Simulation summary

We ran LDA on Mg3ZnY2Si4 [Fmmm] and found that its ΔHf is -0.36 eV/atom. We ran HSE06 on Ti5Ru [Cmmm] (+3% uniaxial strain along [100]) and found that its calculated band gap Eg is 0.00 eV.